First-principles data

Q: What does DFT (PBEsol) give for asymmetric coincidence boundary in fcc Cu (Σ27, 35.4°, (1 -4 1)∥(-11 -4 5)) with an C interstitial (number 2 of 65 candidate sites, most stable first, ranked by a machine-learned force field, solute areal density 1.23 nm⁻²) (remark: not checked against measurements)?
A: The segregation energy E_seg, referenced to the lowest-energy site in bulk Cu (negative means segregation is favorable) is -0.97 eV.